Simulation summary

theta-Al₂O₃, F-Mg pair (F_O–Mg_Al), charge +1, spin 1/2, on the O site with 3 Al at a mean 1.83 Å and the Al site with 6 O at a mean 1.93 Å, about C1 symmetry, nucleus: O with 3 Al at 1.76 to 1.89 Å, 2.95 Å from the atom with the most spin | HSE06 (remark: HSE06, which gave the structure, may spread the hole too far) | integrated p spin density inside the atomic PAW sphere: 0.033 electrons
monoclinic ZrO2 [P21/c], La on Zr's site next to N on O's site, charge +3, spin 1/2, on the O site with 3 Zr at a mean 2.09 Å, about C1 symmetry, nucleus: O with 1 N at 1.34 Å, 2 Zr at 2.19 to 2.44 Å and 1 La at 2.40 Å, 1.34 Å from the atom with the most spin | HSE06 | integrated p spin density inside the atomic PAW sphere: 0.113 electrons
monoclinic HfO2 [P21/c], N on O's site next to Ti on Hf's site, charge +2, spin 1/2, on the O site with 3 Hf at a mean 2.08 Å, about C1 symmetry, nucleus: O with 1 Ti at 1.93 Å and 2 Hf at 2.13 to 2.20 Å, 2.46 Å from the atom with the most spin | HSE06 | integrated p spin density inside the atomic PAW sphere: 0.047 electrons